Calculated properties

MoOCl4 on the 2×1 reconstructed Si(100) surface terminated by one H per dimer atom, coverage 0.85 per nm², intact; HSE06-D3//r²SCAN+rVV10 (remark: not checked against measurements; partly dissociated, with a bond stretched by over 18%; at best metastable, as a reacted form is lower in r2SCAN+rVV10; a bond of the surface opens); electronic adsorption energy ΔE_ads, exothermic negative -1.86 eV
cubic RuAl in Pm-3m, cubic, substitutional Pt impurity at the Ru site (PtRu); r²SCAN + defect scattering theory (remark: not checked against measurements); dilute-limit defect resistivity per at.% 1.32 μΩ cm per at.%
amorphous In-Ga-Zn oxide (In:Ga:Zn = 2:3:1), In atom (neighbours O at 2.12, 2.13, 2.15, 2.21 and 2.24 Å; nearest metal Ga at 3.05 Å; 2.33 Å from the defect) at an O vacancy (charge +1; the missing O was bonded to 2 In and 2 Ga; nearest metals Ga at 1.9 Å, In at 2.3 Å, Ga at 2.5 Å, In at 2.8 Å and In at 3.6 Å); LAK on r²SCAN geometries (remark: a learned potential made the glass; it may ionize in a larger cell; this form is never the stable one in HSE06); integrated s spin density within the atom's PAW sphere 0.009 electrons; atomic p spin population (PAW sphere) 0.007 electrons; d spin density integrated over the atom's PAW sphere 0.005 electrons
(111) superlattice composed of the perovskites SrTiO3 and SrSnO3, 2 and 2 cation planes in turn, stress-free, space group Pc, pseudocubic axes a ≤ b ≤ c; r²SCAN+rVV10 (remark: not checked against measurements); unit cell parameter a 3.957 Å; b lattice parameter 3.972 Å; c lattice parameter 3.972 Å; Vf.u. 62.44 Å³; mean octahedron–anion–octahedron bond angle 164.5 degrees; max. cell-angle deviation from 90° 0.3 degrees
organosilicate glass (SiCOH) in porous form (methyl:Si = 2:3, cell formula Si27C18O45H54), one CO2 molecule, at one cell's bottleneck, centred 2.25 Å from the nearest atom of the undisturbed glass, closest contact O to H 2.63 Å; r²SCAN+rVV10 (remark: not checked against measurements; the glass is a bond-switching model; the gas only turns or shifts at the saddle; the top is approximate, as no saddle converged); permeation barrier (highest point on the lowest-barrier path through the glass, relative to the free gas) -0.20 eV; diffusion barrier (highest point on the lowest-barrier path through the glass, relative to the lowest-energy site) 0.24 eV; ZPVE contribution to the permeation energy barrier 0.02 eV
reaction Mo((CH3)3CN)2(N(CH3)2)2* → Mo((CH3)3CN)(N(CH3)2)2* + (CH3)3CN* on Mo(110) precovered with 3.4 C2H5 per nm², 1.75 nm² cell; optB88-vdW//rev-vdW-DF2 (remark: the same calculation in rev-vdW-DF2 missed its lab check on clean surfaces' barriers); transition-state energy referenced to the vapor-phase reactant -1.91 eV; ΔEa,app (covered − clean), with gas-phase reference states 2.33 eV
S on the Mo sublattice in 2D Janus MoSSe (2H, free-standing monolayer); rev-vdW-DF2 (remark: such values missed their lab check); (+/0) defect level above the top of the valence band -0.02 eV; (+/0) defect level below the bottom of the conduction band 1.63 eV; (+1/0) charge transition level relative to the vacuum level -5.88 eV; (0/-) defect level above the top of the valence band 1.23 eV; (0/-) defect level below the bottom of the conduction band 0.38 eV; (0/-1) charge transition level relative to the vacuum level -4.63 eV
α-cristobalite SiO2(101) with a single-silanol density of 4.9 × 10^14 cm⁻², etch step (*CH2)2(*O)SiF + HF(g) + H2O(g) → (*CH2)(*O)SiF2 + *CH3 + H2O(g) (HF breaking the Si-C back bond, with H2O as the proton's relay; CH2 in place of two of the site's O neighbours), 1.63 nm² cell; HSE06-D3(BJ)//r²SCAN+rVV10 (remark: not checked against measurements); pre-reaction coadsorption energy of both molecules, negative when bound -1.29 eV; net reaction energy including product desorption, relative to the separated reactants -0.83 eV; E(adsorbed products) − E(separated reactants) -1.36 eV; energy change on desorption of the gaseous product 0.52 eV
the reaction CH2C(O)CHCC* → CCCHCO* + CH2* on Ru(10-11); optB88-vdW//rev-vdW-DF2 (remark: not checked against measurements); ΔEr (each adsorbed species calculated separately) 0.20 eV
amorphous MoO3 with an OH density of 4.1 nm⁻², as a model of native Mo oxide, inhibitor layer of aniline (bound by aniline + OH* → C6H6N* + H2O), 1.46 nm² cell; r²SCAN+rVV10 (remark: this method missed its lab check on layers' densities and losses; one patch of a glass that a learned potential made; this layer may not form); maximum coverage before sites run out or added molecules gain over 0.5 eV less than the first 2.7 molecules per nm²
SiI3OC(CH3)(CHC(CH3)(O))(a) fragmentation to acac(a) + SiI3(a) on (111)-oriented CoSi2 with a terminating layer of Si, acac: acetylacetonate; RPBE//rev-vdW-DF2 (remark: not checked against measurements; a lower, chelated state may have been missed); ΔEr (each adsorbed species calculated separately) -0.96 eV
SiHF(ads) → SiH(ads) + F(ads) on Si-terminated PtSi(011) (axes b < a < c); harmonic transition-state theory on r²SCAN+rVV10//rev-vdW-DF2 (remark: the same calculation in rev-vdW-DF2 missed its lab check on barriers); log10(k1/s⁻¹), forward step, T = 200 °C 6.3; log10(k1/s⁻¹), forward step, T = 300 °C 7.4; log10(k1/s⁻¹), forward step, T = 400 °C 8.2; 300 °C reverse rate constant per site at unit coverages, log10(k/s⁻¹) 3.0
bixbyite In2O3 in Ia-3, cubic, substitutional Zn impurity at the In site (ZnIn), charge +1, spin 1, on the In site with 6 O at a mean 2.19 Å, about C2 symmetry, nucleus: O with 3 In at 2.16 to 2.27 Å, with the most spin, mean of 2 alike; hybrid DFT (HSE06) (remark: a lower, rearranged state exists); Fermi contact hyperfine coupling a_iso of ¹⁷O -23.3 MHz; anisotropic ¹⁷O hyperfine coupling constant b (A∥ = a + 2b) -60.3 MHz; CQ(¹⁷O) -12.9 MHz; asymmetry parameter η 0.06; integrated spin magnetization in the atom's Voronoi volume 0.806 electrons; PAW-sphere s spin population of the atom 0.012 electrons
hexagonal WAl5 in P6322, hexagonal, (10-11)-oriented surface, outer planes as cut: Al/Al/Al/Al at depths of 0.0/0.3/0.6/1.0 Å, number 2 by rising energy of 3 such terminations, which differ deeper down; optB88-vdW//rev-vdW-DF2 (remark: not checked against measurements); E_vac − EF 4.3 eV
the gas-phase oxidative addition RhCl(CO) + CH4 → RhH(CH3)Cl(CO); CCSD(T)//ωB97X-D3(BJ) (remark: the same calculation in ωB97M-V missed its lab check on activation energies; its basis overbinds saddles with such heavy atoms, so the barrier is probably too low); enthalpic barrier at 298 K from infinitely separated reactants along the triplet reaction path 106.9 kJ mol⁻¹
amorphous InGaZnO4 surface bearing 6.9 OH per square nanometre, etch step *In + *OH + HF(g) → *In-F + H2O(g) (HF turning OH into H2O, with its F going to In), 1.16 nm² cell; rev-vdW-DF2//r²SCAN+rVV10 (remark: not checked against measurements; a higher saddle may lie on the way; one patch of a glass that a learned potential made; the saddle covers only a later part of the step; the surface is metastable, as it has a lower form); activation barrier from the start of the path 0.05 eV; TS energy relative to separated reactants -1.01 eV; highest overall barrier between any state and a later state, with the desorption step counted 0.61 eV
wurtzite-structure ZnO with 8.33% of its cation sites occupied by Be, (0001) film at -3% biaxial strain, one quasi-random Zn44Be4O48 cell, single domain; DFT (PBEsol) (remark: not checked against measurements); piezoelectric coefficient e33 0.88 C/m²; piezoelectric coefficient e31 -0.85 C/m²; piezoelectric coefficient e15 -0.61 C/m²; e31,f -1.24 C/m²
amorphous ternary oxide containing indium and gallium in a mole ratio of 1 to 2, Ga atom (bonded to 4 O at 1.80 to 1.92 Å), defect-free, quenched sample 2; r²SCAN with semicore states (remark: such values missed their lab check; a learned potential made the glass); C_Q (e²qQ/h) of ⁷¹Ga -20.6 MHz
antipolar o-Hf0.5Zr0.5O2 (Pbca) with 3.12% Mg cation substitution compensated by 1.56% vacancies on the O sublattice, clamped to the polar phase's (001) plane at +2% biaxial strain, in its own lowest orientation, one quasi-random Zr16Hf15MgO63 cell; r²SCAN+rVV10; CN_eff(O) 3.4; d_mean(O), bond length 2.148 Å
single Zn atom on free-standing ML 1T-SnS2 with a top-bottom S vacancy pair at the shortest possible separation, where it lands; r²SCAN+rVV10 (remark: this method missed its lab check); out-of-plane distance from the centre plane of the sheet 1.29 Å
β-Si3N4(0001) surface with 6.0 NH2/nm² and 6.0 NH/nm², reaction N-InMe2* + NH3 + NH3 → N-InMe(NH2)* + CH4 + NH3 (co-reactant's ligand exchange; following N-H* + InMe3 → N-InMe2* + CH4; the grafted In is bonded to one N and two NH2 of the surface), 1.50 nm² cell; transition-state theory on HSE06-D3(BJ)//r²SCAN+rVV10 (remark: r2SCAN+rVV10 missed its lab check on barriers); common logarithm of the rate constant in s⁻¹ for the adsorbed reactant to cross the barrier at 100 °C -4.6; common logarithm of the rate constant in s⁻¹ for the adsorbed reactant to cross the barrier at 200 °C -0.9; common logarithm of the rate constant in s⁻¹ for the adsorbed reactant to cross the barrier at 300 °C 1.5; common logarithm of the rate constant in s⁻¹ for the adsorbed reactant to cross the barrier at 400 °C 3.3
gas-phase dissociative ionization e⁻ + SiBr(OMe) → SiBr⁺ + OCH3 + 2 e⁻; CCSD(T)//ωB97X-D3(BJ) (remark: not checked against measurements); thermochemical threshold at 0 K 12.05 eV
3-atom Rh nanocluster on a single-layer 1T-PtSe2 nanosheet, unreacted with the surface; DFT (PBEsol) (remark: the same calculation in r2SCAN+rVV10 missed its lab check; rests on an intact structure that is metastable against reacting with the surface; the flat form isn't level); energy of the heaped or upright form less the flat-lying form 0.35 eV
the asymmetric 52.2° grain boundary (3 -4 0)/(2 -11 10) (Σ75) in fcc Ir; RPBE (remark: not checked against measurements); GBE 1.67 J/m2
heavily silicon-doped germanium (Fd-3m, 3.12% of sites substituted, 1.4×10²¹ cm⁻³), periodic array of neutral dopants, at the undoped r2SCAN lattice, no spin-orbit coupling, conduction band edge taken at L; TASK on r²SCAN geometries (remark: not checked against measurements); energy shift on doping of the lowest component of the split conduction band minimum -0.029 eV; unfolded spectral weight of the lowest component of the split conduction band minimum 74 %; doping-induced energy shift of the second level from the bottom of the split CB edge manifold 0.123 eV; spectral weight of the second-lowest sublevel of the split CBM 25 %
cubic C in Fd-3m, cubic, substitutional Al atom (AlC), charge 0, spin 1/2, about C3v symmetry, nucleus: C with 4 C at 1.53 to 1.54 Å, 3.72 Å from the atom with the most spin, mean of 3 alike; DD-PBE0 on HSE06 geometries; ¹³C Fermi contact term a 3.28 MHz; ¹³C anisotropic hyperfine parameter b (A∥ = a + 2b) 1.57 MHz; integrated spin magnetization in the atom's Voronoi volume 0.009 electrons
neutral B atom interacting with a neutral Te atom in vacuum, lowest electronic state found, relative to the separate atoms; scalar-relativistic r²SCAN (remark: not checked against measurements); interaction potential at an internuclear distance of 0.15 Å 8597.2 eV; interaction potential at an internuclear distance of 0.2 Å 5049.1 eV; interaction potential at an internuclear distance of 0.25 Å 3164.5 eV; interaction potential at an internuclear distance of 0.3 Å 2083.9 eV; interaction potential at an internuclear distance of 0.35 Å 1442.1 eV; interaction potential at an internuclear distance of 0.4 Å 1041.5 eV
amorphous multicomponent oxide with In, Ga and Zn cations in a mole ratio of 5:1:6, In atom (bonded to 6 O at 2.14 to 2.32 Å), defect-free, quenched sample 4; DFT (r2SCAN) (remark: such values missed their lab check, which had only other elements; a learned potential made the glass); ¹¹⁵In NQCC (C_Q) -173 MHz; electric field gradient asymmetry parameter 0.80
amorphous ternary oxide containing indium and gallium in a mole ratio of 1 to 1, O atom (bonded to 3 In and 1 Ga; to 3 In without the defect; 3.60 Å from the defect) at an O vacancy (charge 0; the missing O was bonded to 1 In and 2 Ga; nearest metals Ga at 1.6 Å, In at 2.2 Å, Ga at 3.1 Å, Ga at 3.7 Å and In at 3.8 Å); HSE06 on r²SCAN geometries (remark: such values missed their lab check; a learned potential made the glass); oxygen-17 quadrupolar coupling C_Q -4.32 MHz
an O vacancy near the interface of amorphous HfO2 on amorphous InGaZnO4, 2.4 Å into the amorphous InGaZnO4 from interface 1, at a site bonded to 1 Ga + 2 In + 1 Zn; hybrid DFT (HSE06) (remark: one site in one model); net spin moment, q = +1 1 μB; min. Zn-In distance across vacancy (charge state +1) 3.10 Å; max. Hirshfeld spin per atom (In, q = +1) 0.43 μB
orthorhombic NiSi in Pnma, orthorhombic, vacancy-assisted Pd migration, on Si's site, paired with a vacancy of Si, axes b < a < c; optB86b-vdW on r²SCAN geometries (remark: the same calculation in r2SCAN missed its lab check; may not be converged with the cell's size; an upper bound); Ea for diffusion at constant cv 1.29 eV
gas-phase reaction HfCl(NMe2)3 → Hf(NMe2)3 + Cl; CCSD(T)//PBE0-D3(BJ) (remark: not checked against measurements); bond dissociation enthalpy at 298 K 543.3 kJ mol⁻¹